DFT results

reaction AlH(CH3)2* → AlH(CH3)* + CH3* on Al/Ni-terminated NiAl(110) precovered with 3.0 Me-amd per nm², 1.64 nm² cell, Me-amd: N,N'-dimethylacetamidinate by r2SCAN+rVV10//rev-vdW-DF2 (remark: the same calculation in rev-vdW-DF2 missed its lab check on clean surfaces' barriers; the barrier may be too high, as the path starts above the reactants' lowest state; the layer rearranges into a higher form than its reference, and a lower one may exist; the clean surface's cell may differ in width) → coverage-induced shift of the transition-state energy from its clean-surface value, both relative to the gas phase 0.97 eV
reaction Zn(C2H5)2* → Zn(C2H5)* + C2H5* on Ir(111) precovered with 2.5 Me-amd per nm², 1.61 nm² cell, Me-amd: N,N'-dimethylacetamidinate by rev-vdW-DF2 (remark: this method missed its lab check on clean surfaces' barriers; the saddle is mainly another motion than the bond's breaking; the clean surface's cell may differ in width) → coverage-induced shift of the transition-state energy from its clean-surface value, both relative to the gas phase 0.75 eV
decomposition of adsorbed MoF₆ to adsorbed MoF₅ and adsorbed F on silicon-terminated tetragonal MoSi₂(112) with 7.3 preadsorbed fluorine atoms per square nanometer, in-plane cell area 1.24 nm² by rev-vdW-DF2 (remark: this method missed its lab check on clean surfaces' barriers; the surface itself rearranges; the layer rearranges into a higher form than its reference, and a lower one may exist; may include a further rebuilding of the surface; the saddle is mainly another motion than the bond's breaking; the clean surface's value is doubtful) → coverage-induced shift of the transition-state energy from its clean-surface value, both relative to the gas phase 1.63 eV
the reaction Ru(cymene)(chd)* → Ru(cyclo[C(CH(CH3)2)CHCHC(CH2)CHCH])(chd)* + H* on Ru(0001) precovered with 5.0 O per nm², 1.59 nm² cell, chd: 1,3-cyclohexadiene, cymene: p-cymene by RPBE//rev-vdW-DF2 → coverage-induced shift of the transition-state energy from its clean-surface value, both relative to the gas phase 0.43 eV
H loss from SiH₃Cl* to give SiH₂Cl* and H* on the Si-terminated (10-12) facet of TaSi₂ already carrying 15.7 F adatoms per nm², in-plane cell area 1.53 nm² by rev-vdW-DF2 (remark: this method missed its lab check on clean surfaces' barriers; the layer has a lower arrangement that the search missed; the surface itself rearranges; counts from the reactant's rearranged layer; the top may be too high, as its layer is in a higher form than the reactant's; the search may have missed a lower arrangement of the layer; may include a further rebuilding of the surface; the saddle is mainly another motion than the bond's breaking; it binds differently on the clean surface) → coverage-induced shift of the transition-state energy from its clean-surface value, both relative to the gas phase 1.73 eV
the reaction CoCp(CO)2* → Co(CO)2* + (Cp)* on Si-terminated CoSi2(111) precovered with 8.1 H per nm², 1.49 nm² cell by optB88-vdW//rev-vdW-DF2 (remark: the same calculation in rev-vdW-DF2 missed its lab check on clean surfaces' barriers; the layer has a lower arrangement that the search missed; DFT didn't follow the whole path; it binds differently on the clean surface; the clean surface's value is doubtful) → coverage-induced shift of the transition-state energy from its clean-surface value, both relative to the gas phase -0.30 eV
Ti(C₆H₆)₂(ads) → Ti(C₆H₆)(ads) + C₆H₆(ads) on Si-terminated TiSi₂(111) (C54 phase) precovered with 5.5×10¹⁴ I atoms/cm², in-plane cell area 1.82 nm² by RPBE//rev-vdW-DF2 (remark: DFT didn't follow the whole path; it binds differently on the clean surface; the clean surface's value is doubtful) → coverage-induced shift of the transition-state energy from its clean-surface value, both relative to the gas phase -0.48 eV
reaction Rh(EtCp)(chd)* → Rh(chd)* + (EtCp)* on Rh(211) precovered with 11.2 H per nm², 1.78 nm² cell, chd: 1,3-cyclohexadiene by r2SCAN+rVV10//rev-vdW-DF2 (remark: the same calculation in rev-vdW-DF2 missed its lab check on clean surfaces' barriers; the saddle has no imaginary mode on a rigid slab; an earlier saddle may be higher; the slab's lower magnetic state isn't used; it binds differently on the clean surface; the clean surface's value is doubtful) → coverage-induced shift of the transition-state energy from its clean-surface value, both relative to the gas phase 0.67 eV
reaction SiH* → H* + Si* on Si-terminated Mo3Si(110) precovered with 4.4 Cl per nm², in-plane cell area 1.35 nm² by RPBE//rev-vdW-DF2 (remark: the clean surface's value is doubtful) → coverage-induced shift of the transition-state energy from its clean-surface value, both relative to the gas phase 0.04 eV
the reaction MoOCl3* + Zn* → MoOCl2* + ZnCl* on Mo(110) precovered with 14.3 Zn per nm², 1.12 nm² cell by optB88-vdW//rev-vdW-DF2 (remark: the same calculation in rev-vdW-DF2 missed its lab check on clean surfaces' barriers; the clean surface's value is doubtful; the top lies below the separated reactants or products) → coverage-induced shift of the transition-state energy from its clean-surface value, both relative to the gas phase 3.45 eV
the reaction Si3H8* → SiH3SiHSiH3* + H* on Co/Si-terminated CoSi(100) precovered with 3.4 CH2CHCH2 per nm², 1.17 nm² cell by RPBE//rev-vdW-DF2 (remark: the layer rearranges into a higher form than its reference, and a lower one may exist; the clean surface's value is doubtful) → coverage-induced shift of the transition-state energy from its clean-surface value, both relative to the gas phase 2.58 eV
SiH₃Cl* → SiH₃* + Cl* on Si-terminated PtSi(011) (b < a < c) with 15.8 Si nm⁻² preadsorbed, in-plane cell area 1.58 nm² by optB88-vdW//rev-vdW-DF2 (remark: the same calculation in rev-vdW-DF2 missed its lab check on clean surfaces' barriers; the search may have missed a lower arrangement of the layer; it binds differently on the clean surface) → coverage-induced shift of the transition-state energy from its clean-surface value, both relative to the gas phase -0.01 eV